Computed values

| Formula | Symmetry | Functional | Mean Bader basin volume (Lu) [Å³] | Mean Bader basin volume (H) [Å³] | Mean Bader basin volume (B) [Å³] | Mean Bader basin volume (O) [Å³] |
|---|---|---|---|---|---|---|
| LuB6O9(OH)3 | R3c | DFT (r2SCAN) | 11.1 | 2.0 | 1.4 | 14.4 |